Calculations on LiSr$_4$Tl$_{12}$ in Im$\bar{3}$m with DFT-r2SCAN yield a bulk modulus K of 32 GPa.

With DFT-PBEsol, we obtain for Y11Ga20TiO48 in F222 a bulk modulus K of 169 GPa.

Calculations on Ta$_2$Os in I4/mmm with DFT-r2SCAN yield a bulk modulus K of 274 GPa.

Calculations on silver trifluoride in P3$_2$21 with DFT-r2SCAN yield a bulk modulus K of 23 GPa.

Calculations on NbPdBe$_7$ in R$\bar{3}$m with r2SCAN+rVV10 yield a bulk modulus K of 157 GPa.

Calculations on In$_3$AsSe$_3$ in Pm with r2SCAN+rVV10 yield a bulk modulus K of 34 GPa.

Calculations on diyttrium carbide in R$\bar{3}$m with DFT (LDA) yield a bulk modulus K of 65 GPa.

With r2SCAN+rVV10, we obtain for Re$_3$Si$_4$Te$_3$ in Im$\bar{3}$m a bulk modulus K of 155 GPa.